First-principles data

Within DFT-LDA, Mg2Sc2Cu (space group I4/mmm, no. 139) (uniaxial [100] strain of -1.5%, laterally clamped) is found to have a calculated band gap of 0.0 eV.